| compound | symmetry | case | theory | remark | result |
|---|---|---|---|---|---|
| gallium–mercury neutral-atom pair in isolation | - | lowest-energy state found, zero impact parameter, as a function of c.m. collision energy | scalar-relativistic LDA | not checked against measurements | turning-point distance for a collision energy of 1 eV 2.033 Å; turning-point distance for a collision energy of 3 eV 1.881 Å; turning-point distance for a collision energy of 10 eV 1.655 Å; turning-point distance for a collision energy of 30 eV 1.420 Å; turning-point distance for a collision energy of 100 eV 1.155 Å; turning-point distance for a collision energy of 300 eV 0.916 Å |
| tungsten (W) | Im-3m, #229 | H(i) diffusion, path: the lowest for long-range travel | RPBE | - | migration energy barrier 0.20 eV |